| Formula | Case | Theory | Remark | Result |
|---|---|---|---|---|
| a-In–Ga–Zn–O with cation ratio In:Ga:Zn = 2:3:1 | Ga atom (bonded to 5 O; to 4 O without the defect; 2.60 Å from the defect) at interstitial H (charge +1; as a hydroxyl; nearest metals Ga at 2.6 Å, Ga at 2.6 Å, In at 2.7 Å, Zn at 2.8 Å and Ga at 2.8 Å) | LAK on r2SCAN geometries | such values missed their lab check; a learned potential made the glass; includes a lasting rearrangement of the glass | NQCC C_Q for Ga-71 34.0 MHz |
| indium gallium oxide (amorphous, 1 In per 5 Ga) | Ga atom (bonded to 5 O; to 4 O without the defect; 2.79 Å from the defect) at interstitial H (charge -1; as a hydroxyl; nearest metals Ga at 2.4 Å, Ga at 2.6 Å, Ga at 2.7 Å, Ga at 2.7 Å and Ga at 2.8 Å) | HSE06 on r2SCAN geometries | such values missed their lab check; a learned potential made the glass; metals trap two of the electrons, and in HSE06 such forms are almost never as stable as charge +1 | NQCC C_Q for Ga-71 -20.1 MHz |
| Ga2O3 in the amorphous phase | Ga atom (bonded to 4 O; 3.55 Å from the defect) at an O vacancy (charge +2; the missing O was bonded to 3 Ga; nearest metals Ga at 1.7 Å, Ga at 2.1 Å, Ga at 2.8 Å, Ga at 3.1 Å and Ga at 3.6 Å) | r2SCAN | such values missed their lab check; a learned potential made the glass; includes a lasting rearrangement of the glass | NQCC C_Q for Ga-71 18.2 MHz; quadrupole asymmetry parameter η 0.78 |
| a-In–Ga–Zn–O with cation ratio In:Ga:Zn = 3:1:1 | Ga atom (bonded to 4 O; 3.63 Å from the defect) at interstitial H (charge +1; as a hydroxyl; nearest metals Zn at 2.4 Å, Zn at 2.4 Å, In at 2.7 Å, In at 2.9 Å and Ga at 3.0 Å) | HSE06 on r2SCAN geometries | such values missed their lab check; a learned potential made the glass | NQCC C_Q for Ga-71 19.4 MHz |
| gallium zinc oxide (amorphous, 5 Ga per 1 Zn) | Ga atom (bonded to 4 O; 2.93 Å from the defect) at an O vacancy holding one H (charge +1; as H on metal; the missing O was bonded to 2 Ga and 1 Zn; nearest metals Ga at 1.8 Å, Ga at 2.2 Å, Zn at 2.4 Å, Ga at 2.9 Å and Ga at 3.1 Å) | HSE06 on r2SCAN geometries | such values missed their lab check; a learned potential made the glass | NQCC C_Q for Ga-71 14.8 MHz |
| indium gallium oxide (amorphous, 2 In per 1 Ga) | Ga atom (bonded to 5 O; 3.34 Å from the defect) at interstitial H (charge -1; as H on metal; nearest metals In at 1.9 Å, In at 1.9 Å, Ga at 2.6 Å, In at 3.2 Å and Ga at 3.3 Å) | HSE06 on r2SCAN geometries | such values missed their lab check; a learned potential made the glass; usually not the lowest form at this charge; includes a lasting rearrangement of the glass | NQCC C_Q for Ga-71 -24.4 MHz |
| amorphous In-Ga oxide (In:Ga = 1:1) | Ga atom (bonded to 6 O at 1.86 to 2.21 Å), defect-free, quenched sample 6 | r2SCAN with semicore states | such values missed their lab check; a learned potential made the glass | NQCC C_Q for Ga-71 -23.6 MHz |
| a-In–Ga–Zn–O with cation ratio In:Ga:Zn = 1:4:1 | Ga atom (bonded to 4 O; 3.68 Å from the defect) at an O vacancy holding two H (charge 0; as two H on metals; the missing O was bonded to 3 Ga; nearest metals Ga at 2.1 Å, Ga at 2.3 Å, Ga at 2.9 Å, Zn at 3.0 Å and Ga at 3.2 Å) | r2SCAN | such values missed their lab check; a learned potential made the glass; includes a lasting rearrangement of the glass | NQCC C_Q for Ga-71 -13.5 MHz; quadrupole asymmetry parameter η 0.85 |
| gallium zinc oxide (amorphous, 2 Ga per 1 Zn) | Ga atom (neighbours O at 1.80, 1.81 and 1.86 Å; H at 1.61 Å; nearest metal Ga at 3.04 Å; 1.61 Å from the defect) at an O vacancy holding one H (charge +1; as H on metal; the missing O was bonded to 3 Ga; nearest metals Ga at 1.7 Å, Ga at 2.1 Å, Ga at 3.0 Å, Ga at 3.0 Å and Zn at 3.1 Å) | r2SCAN | such values missed their lab check; a learned potential made the glass; the sign means little, as η is near 1 | NQCC C_Q for Ga-71 11.7 MHz; quadrupole asymmetry parameter η 0.96 |
| a-In–Ga–Zn–O with cation ratio In:Ga:Zn = 1:3:6 | Ga atom (bonded to 5 O; 3.68 Å from the defect) at interstitial H (charge +1; as a hydroxyl; nearest metals Ga at 2.4 Å, Ga at 2.5 Å, Zn at 2.8 Å, In at 3.4 Å and Zn at 3.5 Å) | r2SCAN | such values missed their lab check; a learned potential made the glass | NQCC C_Q for Ga-71 26.5 MHz; quadrupole asymmetry parameter η 0.56 |
| indium gallium oxide (amorphous, 1 In per 2 Ga) | Ga atom (bonded to 4 O; 3.50 Å from the defect) at an O vacancy holding one H (charge +1; as H on metal; the missing O was bonded to 2 In and 1 Ga; nearest metals Ga at 1.9 Å, In at 2.7 Å, Ga at 3.0 Å, Ga at 3.2 Å and In at 3.2 Å) | LAK on r2SCAN geometries | such values missed their lab check; a learned potential made the glass | NQCC C_Q for Ga-71 15.6 MHz |
| amorphous In-Ga-Zn oxide (In:Ga:Zn = 2:1:1) | Ga atom (neighbours O at 1.83, 1.87 and 1.95 Å; H at 1.53 Å; nearest metal Zn at 2.78 Å; 1.53 Å from the defect) at an O vacancy with one H 3.1 Å away (charge -1; as H on metal; the missing O was bonded to 1 Ga and 2 Zn; the metals nearest to the vacant site are Zn at 1.6 Å, Ga at 1.6 Å, Zn at 2.2 Å, Zn at 2.6 Å and In at 3.3 Å) | r2SCAN | such values missed their lab check; a learned potential made the glass; the structure isn't a minimum in HSE06; it may ionize in a larger cell; metals trap two of the electrons, and in HSE06 such forms are almost never as stable as charge +1; the sign means little, as η is near 1 | NQCC C_Q for Ga-71 27.8 MHz; quadrupole asymmetry parameter η 0.97 |
| gallium zinc oxide (amorphous, 1 Ga per 1 Zn) | Ga atom (bonded to 5 O; 3.46 Å from the defect) at an O vacancy (charge 0; the missing O was bonded to 2 Ga and 1 Zn; nearest metals Ga at 1.2 Å, Ga at 1.7 Å, Zn at 2.7 Å, Ga at 3.1 Å and Zn at 3.3 Å) | r2SCAN | such values missed their lab check; a learned potential made the glass | NQCC C_Q for Ga-71 10.0 MHz; quadrupole asymmetry parameter η 0.41 |
| a-In–Ga–Zn–O with cation ratio In:Ga:Zn = 1:1:2 | Ga atom (bonded to 5 O; to 4 O without the defect; 2.54 Å from the defect) at interstitial H (charge -1; as a hydroxyl; nearest metals Zn at 2.5 Å, Ga at 2.5 Å, Zn at 2.6 Å, Ga at 2.7 Å and Zn at 2.8 Å) | r2SCAN | such values missed their lab check; a learned potential made the glass; metals trap two of the electrons, and in HSE06 such forms are almost never as stable as charge +1; includes a lasting rearrangement of the glass | NQCC C_Q for Ga-71 9.3 MHz; quadrupole asymmetry parameter η 0.64 |
| amorphous In-Ga-Zn oxide (In:Ga:Zn = 3:2:1) | Ga atom (bonded to 4 O and 1 H; to 4 O without the defect; 1.72 Å from the defect) at an O vacancy holding one H (charge +1; as H on metal; the missing O was bonded to 1 In, 1 Ga and 1 Zn; nearest metals Ga at 1.8 Å, Zn at 1.9 Å, In at 2.3 Å, Ga at 3.2 Å and Ga at 3.5 Å) | LAK on r2SCAN geometries | such values missed their lab check; a learned potential made the glass | NQCC C_Q for Ga-71 15.0 MHz |
| low-density a-InGaZnO4 (ρ = 5.53 g/cm³) | Ga atom (bonded to 4 O; 3.92 Å from the defect) at an O vacancy (charge +2; the missing O was bonded to 1 In, 1 Ga and 2 Zn; nearest metals Zn at 1.5 Å, Ga at 2.3 Å, In at 2.4 Å, Ga at 3.2 Å and Zn at 3.3 Å) | HSE06 on r2SCAN geometries | such values missed their lab check; a learned potential made the glass; the sign means little, as η is near 1 | NQCC C_Q for Ga-71 14.5 MHz |
| a-In–Ga–Zn–O with cation ratio In:Ga:Zn = 2:1:2 | Ga atom (bonded to 4 O at 1.80 to 1.98 Å), defect-free, melt-quenched sample 6 | LAK on r2SCAN geometries | such values missed their lab check; a learned potential made the glass | NQCC C_Q for Ga-71 28.9 MHz |